Computed values

According to DFT-r2SCAN, tetragonal magnesium gold antimonide (Mg₂Au₂Sb) (P4/mbm, no. 127) has a free-carrier plasma frequency of 6.72 eV, a root-mean-square Fermi velocity of 10.5 ×10⁵ m/s, a λ × ρ_0 of 12.6 ×10⁻¹⁶ Ω m², a plasma frequency along the direction where it is lowest of 5.80 eV, a maximum Drude plasma frequency of 8.26 eV and a ρλ product along the best axis of 8.79 ×10⁻¹⁶ Ω m².

According to DFT-r2SCAN, tetragonal barium palladium copper antimonide (Ba₂Pd₃CuSb₄) (P-4m2, no. 115) has a free-carrier plasma frequency of 3.94 eV, a root-mean-square Fermi velocity of 5.58 ×10⁵ m/s, a λ × ρ_0 of 18.8 ×10⁻¹⁶ Ω m², a plasma frequency along the direction where it is lowest of 2.79 eV, a maximum Drude plasma frequency of 4.40 eV and a ρλ product along the best axis of 15.4 ×10⁻¹⁶ Ω m².

According to r2SCAN+rVV10, monoclinic intermetallic Ba₃In₄Bi₂ (C2/m, no. 12) has a free-carrier plasma frequency of 1.29 eV, a root-mean-square Fermi velocity of 3.47 ×10⁵ m/s, a λ × ρ_0 of 111 ×10⁻¹⁶ Ω m², a plasma frequency along the direction where it is lowest of 0.95 eV, a maximum Drude plasma frequency of 1.63 eV and a ρλ product along the best axis of 72.8 ×10⁻¹⁶ Ω m².

At the DFT-r2SCAN level, orthorhombic magnesium copper silicide (MgCu₁₄Si) (Amm2, no. 38) shows a free-carrier plasma frequency of 5.80 eV, a root-mean-square Fermi velocity of 6.92 ×10⁵ m/s, a λ × ρ_0 of 10.9 ×10⁻¹⁶ Ω m², a plasma frequency along the direction where it is lowest of 5.45 eV, a maximum Drude plasma frequency of 6.16 eV and a ρλ product along the best axis of 9.93 ×10⁻¹⁶ Ω m².

At the DFT-r2SCAN level, orthorhombic intermetallic Hf₂Ni₂Cu (Immm, no. 71) shows a free-carrier plasma frequency of 4.25 eV, a root-mean-square Fermi velocity of 3.94 ×10⁵ m/s, a λ × ρ_0 of 11.7 ×10⁻¹⁶ Ω m², a plasma frequency along the direction where it is lowest of 2.79 eV, a maximum Drude plasma frequency of 5.75 eV and a ρλ product along the best axis of 6.73 ×10⁻¹⁶ Ω m².

At the DFT-r2SCAN level, tetragonal europium palladium silicide (EuPd₂Si₂) (I4/mmm, no. 139) shows a free-carrier plasma frequency of 4.03 eV, a root-mean-square Fermi velocity of 3.93 ×10⁵ m/s, a λ × ρ_0 of 13.2 ×10⁻¹⁶ Ω m², a plasma frequency along the direction where it is lowest of 3.84 eV, a maximum Drude plasma frequency of 4.12 eV and a ρλ product along the best axis of 13.2 ×10⁻¹⁶ Ω m².

At the DFT-r2SCAN level, monoclinic intermetallic Sc₅Ga₄ (C2/m, no. 12) shows a free-carrier plasma frequency of 2.32 eV, a root-mean-square Fermi velocity of 2.71 ×10⁵ m/s, a λ × ρ_0 of 26.2 ×10⁻¹⁶ Ω m², a plasma frequency along the direction where it is lowest of 1.98 eV, a maximum Drude plasma frequency of 2.66 eV and a ρλ product along the best axis of 19.6 ×10⁻¹⁶ Ω m².

According to DFT-r2SCAN, tetragonal intermetallic Nb₄Mo₃Cr (P4/mmm, no. 123) has a free-carrier plasma frequency of 6.37 eV, a root-mean-square Fermi velocity of 5.91 ×10⁵ m/s, a λ × ρ_0 of 8.07 ×10⁻¹⁶ Ω m², a plasma frequency along the direction where it is lowest of 5.13 eV, a maximum Drude plasma frequency of 6.91 eV and a ρλ product along the best axis of 6.85 ×10⁻¹⁶ Ω m².

According to DFT-r2SCAN, orthorhombic intermetallic MgPd₅Au₂ (Pbam, no. 55) has a free-carrier plasma frequency of 4.20 eV, a root-mean-square Fermi velocity of 3.97 ×10⁵ m/s, a λ × ρ_0 of 13.5 ×10⁻¹⁶ Ω m², a plasma frequency along the direction where it is lowest of 4.08 eV, a maximum Drude plasma frequency of 4.41 eV and a ρλ product along the best axis of 11.7 ×10⁻¹⁶ Ω m².

According to r2SCAN+rVV10, Ca2Zn2I (P63/mmc) has a free-carrier plasma frequency of 3.62 eV, a root-mean-square Fermi velocity of 5.50 ×10⁵ m/s, a λ × ρ_0 of 23.5 ×10⁻¹⁶ Ω m², a plasma frequency along the direction where it is lowest of 0.72 eV, a maximum Drude plasma frequency of 4.41 eV and a ρλ product along the best axis of 16.2 ×10⁻¹⁶ Ω m².

At the DFT-r2SCAN level, rhombohedral Y₈CSe₃S₄ (R-3m, no. 166) shows a free-carrier plasma frequency of 3.27 eV, a root-mean-square Fermi velocity of 4.66 ×10⁵ m/s, a λ × ρ_0 of 23.7 ×10⁻¹⁶ Ω m², a plasma frequency along the direction where it is lowest of 3.26 eV, a maximum Drude plasma frequency of 3.27 eV and a ρλ product along the best axis of 23.5 ×10⁻¹⁶ Ω m².

At the DFT-r2SCAN level, orthorhombic intermetallic Ba₃Cu₂Ga₉ (Immm, no. 71) shows a free-carrier plasma frequency of 3.26 eV, a root-mean-square Fermi velocity of 5.12 ×10⁵ m/s, a λ × ρ_0 of 26.5 ×10⁻¹⁶ Ω m², a plasma frequency along the direction where it is lowest of 2.87 eV, a maximum Drude plasma frequency of 3.91 eV and a ρλ product along the best axis of 19.6 ×10⁻¹⁶ Ω m².

At the DFT-r2SCAN level, orthorhombic intermetallic Mg₃NiRh₂ (Cmmm, no. 65) shows a free-carrier plasma frequency of 5.25 eV, a root-mean-square Fermi velocity of 6.10 ×10⁵ m/s, a λ × ρ_0 of 11.6 ×10⁻¹⁶ Ω m², a plasma frequency along the direction where it is lowest of 4.83 eV, a maximum Drude plasma frequency of 5.59 eV and a ρλ product along the best axis of 9.68 ×10⁻¹⁶ Ω m².

According to DFT-r2SCAN, orthorhombic intermetallic Sr₂GaAl₃ (Pmm2, no. 25) has a free-carrier plasma frequency of 3.59 eV, a root-mean-square Fermi velocity of 5.38 ×10⁵ m/s, a λ × ρ_0 of 21.8 ×10⁻¹⁶ Ω m², a plasma frequency along the direction where it is lowest of 2.77 eV, a maximum Drude plasma frequency of 4.02 eV and a ρλ product along the best axis of 17.8 ×10⁻¹⁶ Ω m².

According to DFT-r2SCAN, tetragonal intermetallic U₆Co (I4/mcm, no. 140) has a free-carrier plasma frequency of 2.45 eV, a root-mean-square Fermi velocity of 1.65 ×10⁵ m/s, a λ × ρ_0 of 15.2 ×10⁻¹⁶ Ω m², a plasma frequency along the direction where it is lowest of 2.14 eV, a maximum Drude plasma frequency of 2.96 eV and a ρλ product along the best axis of 11.5 ×10⁻¹⁶ Ω m².

At the DFT-r2SCAN level, monoclinic intermetallic Ca₄Mg₂Zn₃ (C2/m, no. 12) shows a free-carrier plasma frequency of 4.04 eV, a root-mean-square Fermi velocity of 5.00 ×10⁵ m/s, a λ × ρ_0 of 17.4 ×10⁻¹⁶ Ω m², a plasma frequency along the direction where it is lowest of 3.51 eV, a maximum Drude plasma frequency of 4.47 eV and a ρλ product along the best axis of 14.8 ×10⁻¹⁶ Ω m².